Calculated properties

Sr2PN (Cm, monoclinic) by HSE (remark: doubtful: the cell and its end members may not have kept one structure) -> enthalpy of mixing ΔH_mix from the C2/m end members SrN and SrP 117.9 meV per atom